{"formula": "BaSrPd4Ge2", "sg": "P-6m2", "xc": "r2SCAN", "lightness in the CIE L*a*b* color space": 75, "CIE a*": 0.00, "color parameter b*": 10, "C*ab": 10}
{"formula": "In7 Pt4 Y3", "sg": "C2/m, no. 12", "xc": "r2SCAN", "lightness in the CIE L*a*b* color space": 81, "CIE a*": 1, "color parameter b*": 8, "C*ab": 8}
{"formula": "Nb1 Ru5 Si2 Y2", "sg": "P4/mbm, no. 127", "xc": "r2SCAN", "lightness in the CIE L*a*b* color space": 78, "CIE a*": -3, "color parameter b*": 1, "C*ab": 3}
{"formula": "Bi12 Ru4 Sr1", "sg": "Im-3, no. 204", "xc": "r²SCAN+rVV10", "lightness in the CIE L*a*b* color space": 82, "CIE a*": -1, "color parameter b*": 3, "C*ab": 3}
{"formula": "La4 P1 Sb1 Te2", "sg": "P2/m, no. 10", "xc": "r²SCAN+rVV10", "lightness in the CIE L*a*b* color space": 60, "CIE a*": -2, "color parameter b*": -3, "C*ab": 4}
{"formula": "Mn1 Sc6 Sn2", "sg": "P-62m, no. 189", "xc": "r2SCAN", "lightness in the CIE L*a*b* color space": 73, "CIE a*": -3, "color parameter b*": 2, "C*ab": 4}
{"formula": "La2AgAu4Al3", "sg": "P-4m2", "xc": "r2SCAN", "lightness in the CIE L*a*b* color space": 81, "CIE a*": -2, "color parameter b*": 9, "C*ab": 9}
{"formula": "La3MgN", "sg": "Cmmm", "xc": "r²SCAN+rVV10", "lightness in the CIE L*a*b* color space": 80, "CIE a*": 1, "color parameter b*": 6, "C*ab": 6}
{"formula": "Ag9 Au2 Sb1", "sg": "P4/mmm, no. 123", "xc": "r2SCAN", "lightness in the CIE L*a*b* color space": 86, "CIE a*": 6, "color parameter b*": 9, "C*ab": 11}
{"formula": "Ge3 Ru2 Y1", "sg": "Cmcm, no. 63", "xc": "r2SCAN", "lightness in the CIE L*a*b* color space": 73, "CIE a*": -1, "color parameter b*": 0.00, "C*ab": 1}
{"formula": "monoclinic TaS3", "xc": "r²SCAN+rVV10", "lightness in the CIE L*a*b* color space": 64, "CIE a*": -3, "color parameter b*": -1, "C*ab": 3}
{"formula": "Ag2 La1 Zn4", "sg": "I4/mmm, no. 139", "xc": "r2SCAN", "lightness in the CIE L*a*b* color space": 85, "CIE a*": -2, "color parameter b*": -2, "C*ab": 3}
{"formula": "Ti2SbSe6", "sg": "C2/m", "xc": "r²SCAN+rVV10", "lightness in the CIE L*a*b* color space": 61, "CIE a*": 6, "color parameter b*": -1, "C*ab": 6}
{"formula": "Mo5 Nb7", "sg": "Cmmm, no. 65", "xc": "r2SCAN", "lightness in the CIE L*a*b* color space": 82, "CIE a*": 0.00, "color parameter b*": 0.00, "C*ab": 0.00}
{"formula": "Cu2 Sn1", "sg": "P4/nmm, no. 129", "xc": "r2SCAN", "lightness in the CIE L*a*b* color space": 82, "CIE a*": 9, "color parameter b*": -2, "C*ab": 9}
{"formula": "Au7 Ba2 Pd1", "sg": "P-4m2, no. 115", "xc": "r2SCAN", "lightness in the CIE L*a*b* color space": 73, "CIE a*": 2, "color parameter b*": 6, "C*ab": 7}